At the r2SCAN+rVV10 shifted to the HSE06 gap level, C15H13FN2O3 (P-1) shows a direct absorption edge (α = 1 μm⁻¹) of 4.01 eV, a theoretical optical absorption onset relative to Eg of 0.06 eV, a direct absorption edge (α = 10 μm⁻¹) of 4.02 eV, an α_dir(589 nm) of 0.00 per μm and an ideal solar cell efficiency for a 0.5 μm thick absorber with direct absorption only of 0.0 %. According to r2SCAN shifted to the HSE06 gap, Sr6N3H2Br (P-3m1) has a direct absorption edge (α = 1 μm⁻¹) of 2.89 eV, a theoretical optical absorption onset relative to Eg of 0.07 eV, a direct absorption edge (α = 10 μm⁻¹) of 3.24 eV, an α_dir(589 nm) of 0.00 per μm and an ideal solar cell efficiency for a 0.5 μm thick absorber with direct absorption only of 5.8 %. According to r2SCAN+rVV10 shifted to the HSE06 gap, NaTlSrCl6 (P-31c) has a direct absorption edge (α = 1 μm⁻¹) of 3.61 eV, a theoretical optical absorption onset relative to Eg of 0.03 eV, a direct absorption edge (α = 10 μm⁻¹) of 4.24 eV, an α_dir(589 nm) of 0.00 per μm and an ideal solar cell efficiency for a 0.5 μm thick absorber with direct absorption only of 0.8 %. According to r2SCAN shifted to the HSE06 gap, Li2Ca2Si5O13 (P-1) has a direct absorption edge (α = 1 μm⁻¹) of 7.40 eV, a theoretical optical absorption onset relative to Eg of 0.69 eV, a direct absorption edge (α = 10 μm⁻¹) of 8.48 eV, an α_dir(589 nm) of 0.00 per μm and an ideal solar cell efficiency for a 0.5 μm thick absorber with direct absorption only of 0.0 %. According to r2SCAN+rVV10 shifted to the HSE06 gap, Cs3Pb2PaS6 (C2/m) has a direct absorption edge (α = 1 μm⁻¹) of 3.21 eV, a theoretical optical absorption onset relative to Eg of 0.58 eV, a direct absorption edge (α = 10 μm⁻¹) of 3.51 eV, an α_dir(589 nm) of 0.00 per μm and an ideal solar cell efficiency for a 0.5 μm thick absorber with direct absorption only of 2.7 %. At the r2SCAN+U shifted to the HSE06 gap level, Mg3MnO4 (Cmmm) shows a direct absorption edge (α = 1 μm⁻¹) of 5.02 eV, a theoretical optical absorption onset relative to Eg of 1.14 eV, a direct absorption edge (α = 10 μm⁻¹) of 5.40 eV, an α_dir(589 nm) of 0.00 per μm and an ideal solar cell efficiency for a 0.5 μm thick absorber with direct absorption only of 0.0 %. At the r2SCAN shifted to the HSE06 gap level, ZrO2 (zirconia) (Pca21) shows a direct absorption edge (α = 1 μm⁻¹) of 5.81 eV, a theoretical optical absorption onset relative to Eg of 0.31 eV, a direct absorption edge (α = 10 μm⁻¹) of 6.09 eV, an α_dir(589 nm) of 0.00 per μm and an ideal solar cell efficiency for a 0.5 μm thick absorber with direct absorption only of 0.0 %. According to r2SCAN+rVV10 shifted to the HSE06 gap, CaNb2F12 (C2) has a direct absorption edge (α = 1 μm⁻¹) of 7.72 eV, a theoretical optical absorption onset relative to Eg of 0.05 eV, a direct absorption edge (α = 10 μm⁻¹) of 7.85 eV, an α_dir(589 nm) of 0.00 per μm and an ideal solar cell efficiency for a 0.5 μm thick absorber with direct absorption only of 0.0 %. According to r2SCAN shifted to the HSE06 gap, double perovskite NaCa2IO6 has a direct absorption edge (α = 1 μm⁻¹) of 5.38 eV, a theoretical optical absorption onset relative to Eg of 0.48 eV, a direct absorption edge (α = 10 μm⁻¹) of 5.84 eV, an α_dir(589 nm) of 0.00 per μm and an ideal solar cell efficiency for a 0.5 μm thick absorber with direct absorption only of 0.0 %. At the r2SCAN+rVV10 shifted to the HSE06 gap level, C5H7Cl3N2O (P21/c) shows a direct absorption edge (α = 1 μm⁻¹) of 3.70 eV, a theoretical optical absorption onset relative to Eg of 0.28 eV, a direct absorption edge (α = 10 μm⁻¹) of 3.75 eV, an α_dir(589 nm) of 0.00 per μm and an ideal solar cell efficiency for a 0.5 μm thick absorber with direct absorption only of 0.7 %. According to r2SCAN shifted to the HSE06 gap, C-type RhP3O9 has a direct absorption edge (α = 1 μm⁻¹) of 4.17 eV, a theoretical optical absorption onset relative to Eg of 0.08 eV, a direct absorption edge (α = 10 μm⁻¹) of 4.44 eV, an α_dir(589 nm) of 0.00 per μm and an ideal solar cell efficiency for a 0.5 μm thick absorber with direct absorption only of 0.0 %. At the r2SCAN shifted to the HSE06 gap level, Na3AlV2O8 (P-3m1) shows a direct absorption edge (α = 1 μm⁻¹) of 4.91 eV, a theoretical optical absorption onset relative to Eg of 0.07 eV, a direct absorption edge (α = 10 μm⁻¹) of 5.05 eV, an α_dir(589 nm) of 0.00 per μm and an ideal solar cell efficiency for a 0.5 μm thick absorber with direct absorption only of 0.0 %. At the r2SCAN shifted to the HSE06 gap level, orthorhombic lanthanum pentaphosphate shows a direct absorption edge (α = 1 μm⁻¹) of 7.58 eV, a theoretical optical absorption onset relative to Eg of 0.04 eV, a direct absorption edge (α = 10 μm⁻¹) of 7.89 eV, an α_dir(589 nm) of 0.00 per μm and an ideal solar cell efficiency for a 0.5 μm thick absorber with direct absorption only of 0.0 %. According to r2SCAN shifted to the HSE06 gap, Gd7YO12 (I212121) has a direct absorption edge (α = 1 μm⁻¹) of 5.35 eV, a theoretical optical absorption onset relative to Eg of 0.15 eV, a direct absorption edge (α = 10 μm⁻¹) of 5.93 eV, an α_dir(589 nm) of 0.00 per μm and an ideal solar cell efficiency for a 0.5 μm thick absorber with direct absorption only of 0.0 %. According to r2SCAN shifted to the HSE06 gap, GdTa3O9 (C2/m) has a direct absorption edge (α = 1 μm⁻¹) of 4.66 eV, a theoretical optical absorption onset relative to Eg of 0.64 eV, a direct absorption edge (α = 10 μm⁻¹) of 5.23 eV, an α_dir(589 nm) of 0.00 per μm and an ideal solar cell efficiency for a 0.5 μm thick absorber with direct absorption only of 0.0 %. At the r2SCAN shifted to the HSE06 gap level, Y6NiSi2S14 (P3) shows a direct absorption edge (α = 1 μm⁻¹) of 3.06 eV, a theoretical optical absorption onset relative to Eg of 0.15 eV, a direct absorption edge (α = 10 μm⁻¹) of 3.78 eV, an α_dir(589 nm) of 0.00 per μm and an ideal solar cell efficiency for a 0.5 μm thick absorber with direct absorption only of 3.6 %. At the r2SCAN shifted to the HSE06 gap with spin–orbit coupling level, BiBO3 (R-3c) shows a direct absorption edge (α = 1 μm⁻¹) of 3.06 eV, a theoretical optical absorption onset relative to Eg of 0.05 eV, a direct absorption edge (α = 10 μm⁻¹) of 3.85 eV, an α_dir(589 nm) of 0.00 per μm and an ideal solar cell efficiency for a 0.5 μm thick absorber with direct absorption only of 3.8 %. At the r2SCAN shifted to the HSE06 gap with spin–orbit coupling level, KBi(NO3)Cl3 (P21/c) shows a direct absorption edge (α = 1 μm⁻¹) of 4.17 eV, a theoretical optical absorption onset relative to Eg of 0.00 eV, a direct absorption edge (α = 10 μm⁻¹) of 4.41 eV, an α_dir(589 nm) of 0.00 per μm and an ideal solar cell efficiency for a 0.5 μm thick absorber with direct absorption only of 0.0 %. According to r2SCAN shifted to the HSE06 gap, CaCrO4·H2O (Pbca) has a direct absorption edge (α = 1 μm⁻¹) of 4.34 eV, a theoretical optical absorption onset relative to Eg of 0.00 eV, a direct absorption edge (α = 10 μm⁻¹) of 4.41 eV, an α_dir(589 nm) of 0.00 per μm and an ideal solar cell efficiency for a 0.5 μm thick absorber with direct absorption only of 0.0 %. According to r2SCAN+rVV10 shifted to the HSE06 gap, C8H2O4F4·2H2O (P21/c) has a direct absorption edge (α = 1 μm⁻¹) of 4.12 eV, a theoretical optical absorption onset relative to Eg of 0.11 eV, a direct absorption edge (α = 10 μm⁻¹) of 4.16 eV, an α_dir(589 nm) of 0.00 per μm and an ideal solar cell efficiency for a 0.5 μm thick absorber with direct absorption only of 0.0 %. At the r2SCAN shifted to the HSE06 gap level, LiCa3Si2N5 (C2/c) shows a direct absorption edge (α = 1 μm⁻¹) of 3.89 eV, a theoretical optical absorption onset relative to Eg of 0.23 eV, a direct absorption edge (α = 10 μm⁻¹) of 4.33 eV, an α_dir(589 nm) of 0.00 per μm and an ideal solar cell efficiency for a 0.5 μm thick absorber with direct absorption only of 0.3 %. At the r2SCAN shifted to the HSE06 gap level, LuO(OH) (lutetium oxyhydroxide) (P21/m) shows a direct absorption edge (α = 1 μm⁻¹) of 6.03 eV, a theoretical optical absorption onset relative to Eg of 0.44 eV, a direct absorption edge (α = 10 μm⁻¹) of 6.69 eV, an α_dir(589 nm) of 0.00 per μm and an ideal solar cell efficiency for a 0.5 μm thick absorber with direct absorption only of 0.0 %. At the r2SCAN+rVV10 shifted to the HSE06 gap level, C5H6F6O2 (P1) shows a direct absorption edge (α = 1 μm⁻¹) of 7.77 eV, a theoretical optical absorption onset relative to Eg of 0.11 eV, a direct absorption edge (α = 10 μm⁻¹) of 8.76 eV, an α_dir(589 nm) of 0.00 per μm and an ideal solar cell efficiency for a 0.5 μm thick absorber with direct absorption only of 0.0 %. At the r2SCAN+U shifted to the HSE06 gap level, MgGaVO4 (P4122) shows a direct absorption edge (α = 1 μm⁻¹) of 3.35 eV, a theoretical optical absorption onset relative to Eg of 0.33 eV, a direct absorption edge (α = 10 μm⁻¹) of 5.46 eV, an α_dir(589 nm) of 0.00 per μm and an ideal solar cell efficiency for a 0.5 μm thick absorber with direct absorption only of 1.5 %.